DFT results

Within r2SCAN+rVV10, aluminum- and fluorine-doped tetragonal Hf0.5Zr0.5O2 (space group P42/nmc) with Al on 6.25% of the cation sites and F on 3.12% of the anion sites (stress-free, one quasi-random Hf15Zr15Al2O62F2 cell) is found to have an effective coordination of Al atoms of 4.6, an average bond distance of Al to its bonded neighbors of 1.859 angstrom, an effective coordination of Hf atoms of 6.5, an average bond distance of Hf to its bonded neighbors of 2.129 angstrom, an effective coordination of Zr atoms of 6.5 and an average bond distance of Zr to its bonded neighbors of 2.139 angstrom.

(Zn, Si) co-doped layered hexagonal AlN with 16.7% Zn and 16.7% Si on the cation sites, layers held flat (clamped to the wurtzite phase's (0001) plane at +1% biaxial strain, one quasi-random Al32Zn8Si8N48 cell) was studied in r2SCAN+rVV10, where its effective coordination of Al atoms equals 3.5, its average bond distance of Al to its bonded neighbors equals 1.839 angstrom, its effective coordination of Zn atoms equals 3.6, its average bond distance of Zn to its bonded neighbors equals 1.941 angstrom, its effective coordination of Si atoms equals 3.4 and its average bond distance of Si to its bonded neighbors equals 1.725 angstrom.

orthorhombic antipolar Hf0.5Zr0.5O2 (space group No. 61, Pbca) containing aluminum on 12.5% of its cation sites and charge-balancing oxygen vacancies on 3.12% of its O sites (clamped to the polar phase's (001) plane at -2% biaxial strain, in its own lowest orientation, one quasi-random Hf14Zr14Al4O62 cell) was studied in r2SCAN+rVV10, where its effective coordination of Al atoms equals 5.3, its average bond distance of Al to its bonded neighbors equals 1.933 angstrom, its effective coordination of Hf atoms equals 6.4, its average bond distance of Hf to its bonded neighbors equals 2.115 angstrom, its effective coordination of Zr atoms equals 6.7 and its average bond distance of Zr to its bonded neighbors equals 2.141 angstrom.

tetragonal (P42/nmc) HfO2 with Al on 6.25% of the cation sites and Mo on 3.12% of the cation sites (stress-free, one quasi-random Hf29Al2MoO64 cell) was studied in r2SCAN+rVV10 (remark: the tetragonal cell is distorted, and is tetragonal only on average), where its effective coordination of Al atoms equals 4.0, its average bond distance of Al to its bonded neighbors equals 1.799 angstrom, its effective coordination of Hf atoms equals 6.3, its average bond distance of Hf to its bonded neighbors equals 2.118 angstrom, its effective coordination of Mo atoms equals 4.9 and its average bond distance of Mo to its bonded neighbors equals 1.860 angstrom.

Within r2SCAN+rVV10, rock salt-type AlN:Li,Ti (2.08% Li, 4.17% Ti, relative to all cations) (stress-free, one quasi-random Al45Ti2LiN48 cell) is found to have an effective coordination of Al atoms of 5.9, an average bond distance of Al to its bonded neighbors of 2.019 angstrom, an effective coordination of Li atoms of 6.0, an average bond distance of Li to its bonded neighbors of 2.114 angstrom, an effective coordination of Ti atoms of 6.0 and an average bond distance of Ti to its bonded neighbors of 2.038 angstrom.

(Ga, Gd) co-doped layered hexagonal AlN with 4.17% Ga and 4.17% Gd on the cation sites, layers held flat (stress-free, one quasi-random Al44Ga2Gd2N48 cell) was studied in r2SCAN+rVV10, where its effective coordination of Al atoms equals 4.5, its average bond distance of Al to its bonded neighbors equals 1.949 angstrom, its effective coordination of Ga atoms equals 4.6, its average bond distance of Ga to its bonded neighbors equals 2.009 angstrom, its effective coordination of Gd atoms equals 4.9 and its average bond distance of Gd to its bonded neighbors equals 2.212 angstrom.

sphalerite-structure Al0.67Sc0.33N:(Ca,Ti) with 4.17 at.% Ca and 4.17 at.% Ti relative to all cations (stress-free, one quasi-random Al28Sc16Ti2Ca2N48 cell) was studied in r2SCAN+rVV10, where its effective coordination of Al atoms equals 4.0, its average bond distance of Al to its bonded neighbors equals 1.916 angstrom, its effective coordination of Sc atoms equals 4.0, its average bond distance of Sc to its bonded neighbors equals 2.074 angstrom, its effective coordination of Ca atoms equals 4.0 and its average bond distance of Ca to its bonded neighbors equals 2.255 angstrom.

Within r2SCAN+rVV10, antipolar orthorhombic (Pbca) Hf0.5Zr0.5O2 with Al on 12.5% of the cation sites and Mo on 6.25% of the cation sites (stress-free, one quasi-random Hf13Zr13Al4Mo2O64 cell) is found to have an effective coordination of Al atoms of 5.2, an average bond distance of Al to its bonded neighbors of 1.955 angstrom, an effective coordination of Hf atoms of 6.8, an average bond distance of Hf to its bonded neighbors of 2.129 angstrom, an effective coordination of Zr atoms of 6.7 and an average bond distance of Zr to its bonded neighbors of 2.138 angstrom.

(Zn, Si) co-doped layered hexagonal Al0.75Sc0.25N with 4.17% Zn and 4.17% Si on the cation sites, layers held flat (stress-free, one quasi-random Al32Sc12Si2Zn2N48 cell) was studied in r2SCAN+rVV10, where its effective coordination of Al atoms equals 4.6, its average bond distance of Al to its bonded neighbors equals 1.964 angstrom, its effective coordination of Si atoms equals 4.3, its average bond distance of Si to its bonded neighbors equals 1.839 angstrom, its effective coordination of Sc atoms equals 4.9 and its average bond distance of Sc to its bonded neighbors equals 2.106 angstrom.

layered hexagonal (held flat) AlN with Ca on 8.33% of the cation sites and Hf on 8.33% of the cation sites (clamped to the wurtzite phase's (0001) plane at +3% biaxial strain, one quasi-random Al40Ca4Hf4N48 cell) was studied in r2SCAN+rVV10, where its effective coordination of Al atoms equals 4.0, its average bond distance of Al to its bonded neighbors equals 1.911 angstrom, its effective coordination of Ca atoms equals 4.8, its average bond distance of Ca to its bonded neighbors equals 2.200 angstrom, its effective coordination of Hf atoms equals 4.7 and its average bond distance of Hf to its bonded neighbors equals 2.065 angstrom.

Within r2SCAN+rVV10, Al/P co-doped tetragonal Hf0.5Zr0.5O2 (P42/nmc) with 6.25% Al and 6.25% P on the cation sites (stress-free, one quasi-random Hf14Zr14Al2P2O64 cell) (remark: the tetragonal cell is distorted, and is tetragonal only on average) is found to have an effective coordination of Al atoms of 4.9, an average bond distance of Al to its bonded neighbors of 1.871 angstrom, an effective coordination of Hf atoms of 6.3, an average bond distance of Hf to its bonded neighbors of 2.116 angstrom, an effective coordination of Zr atoms of 6.6 and an average bond distance of Zr to its bonded neighbors of 2.143 angstrom.

Within r2SCAN+rVV10, rs-Al0.67Sc0.33N doped with 4.17 cation% Si and 4.17 anion% C (stress-free, one quasi-random Al30Sc16Si2C2N46 cell) is found to have an effective coordination of Al atoms of 5.8, an average bond distance of Al to its bonded neighbors of 2.069 angstrom, an effective coordination of Sc atoms of 5.9, an average bond distance of Sc to its bonded neighbors of 2.165 angstrom, an effective coordination of Si atoms of 5.4 and an average bond distance of Si to its bonded neighbors of 1.976 angstrom.

Within r2SCAN+rVV10, layered hexagonal (held flat) AlN with Mg on 25% of the cation sites and Ge on 25% of the cation sites (stress-free, one quasi-random Al24Mg12Ge12N48 cell) is found to have an effective coordination of Al atoms of 4.4, an average bond distance of Al to its bonded neighbors of 1.948 angstrom, an effective coordination of Mg atoms of 4.8, an average bond distance of Mg to its bonded neighbors of 2.089 angstrom, an effective coordination of Ge atoms of 4.2 and an average bond distance of Ge to its bonded neighbors of 1.915 angstrom.